Computed values

gas-phase reaction Al(N(CH3)2)(C2H5)2 → Al(C2H5)2 + N(CH3)2 / a collision-limit estimate on CCSD(T)//PBE0-D3(BJ) with Lindemann falloff (remark: not checked against measurements) / log10 of an upper bound on the rate constant in s⁻¹ at 300 °C, in 100 Pa of N2 -16.6